DFT results

Task: estimate the r²SCAN+rVV10 result for a free-standing (110) film of 8 cation layers cut from polar orthorhombic (Pca21) ZrO2 (polar axis c, with 3 H2O taken up on each face per 37 Å² cell) (remark: not checked against measurements).
Answer: polar displacement in the film's middle as a share of the bulk's (along the bulk's direction) 95 %, polar displacement of the cations relative to the anions in the film's middle (in-plane magnitude) 0.274 Å and polar displacement of the cations relative to the anions in the film's middle (out-of-plane magnitude) 0.000 Å

Q: What does r²SCAN+rVV10 give for an unsupported 6-cation-layer (001) slab cleaved from ferroelectric o-HfO<sub>2</sub> (Pca21) (polar direction c, 26 Å² surface cell with 1 F⁻ attached to the positive face and 1 O exchanged for F on the negative face) (remark: not checked against measurements)?
A: The polar displacement in the film's middle as a share of the bulk's (along the bulk's direction) is 110 %, the polar displacement of the cations relative to the anions in the film's middle (in-plane magnitude) is 0.008 Å and the polar displacement of the cations relative to the anions in the film's middle (toward the positive face) is 0.316 Å.

Q: What does r²SCAN+rVV10 give for an unsupported 8-cation-layer (101) slab cleaved from ferroelectric o-Hf<sub>0.5</sub>Zr<sub>0.5</sub>O<sub>2</sub> (Pca21) (3 OH⁻ attached to the positive polar surface and 3 H⁺ to the negative one per 74 Å², 1×2 in-plane supercell, polar c axis, Hf planes alternating with Zr planes) (remark: not checked against measurements)?
A: The polar displacement in the film's middle as a share of the bulk's (along the bulk's direction) is 136 %, the polar displacement of the cations relative to the anions in the film's middle (in-plane magnitude) is 0.257 Å and the polar displacement of the cations relative to the anions in the film's middle (toward the positive face) is 0.300 Å.